First-principles data

r2SCAN predicts that Ru at the Σ13 (320)[001] symmetric tilt grain boundary in fcc Cu (1.45 solute atoms per nm²) (remark: this method missed its lab check) has a lowest segregation energy E_seg,min with respect to the most stable solute site in bulk Cu (negative if bound) of -0.17 eV.